Simulation summary

Crystal, Space group, Case, Method, Result
MnCrVS4, Cm, temperature: 300 K, r2SCAN, κL ∥ a (within one 100 nm grain) 2.4 W/mK; intragrain lattice thermal conductivity along b for a grain size of 100 nm 3.3 W/mK; intragrain lattice thermal conductivity along c for a grain size of 100 nm 2.2 W/mK
Sr4NiO6, R-3c, temperature: 300 K, r2SCAN+U, κ_lat 4.4 W/mK; monoisotopic lattice thermal conductivity 4.4 W/mK; polycrystalline lattice thermal conductivity (100 nm grain size) 3.2 W/mK; lattice component of thermal diffusivity 1.8 mm²/s; CV per unit volume 2.43 MJ/(m³ K); heat-capacity-weighted anharmonic linewidth (% of frequency) 1.8